- Zr4Ta4Si3Ge (I4mm): PET-OMat-S (machine-learned potential) formation enthalpy -0.68 eV per atom
- InGaPSb (Cm): LDA formation enthalpy -0.16 eV per atom
- Sr2SeH2 (I4/mmm): PET-MAD-S 1.6+D3(BJ) (machine-learned potential) formation enthalpy -1.35 eV per atom
- LaInS2 (R-3m): LDA formation enthalpy -1.47 eV per atom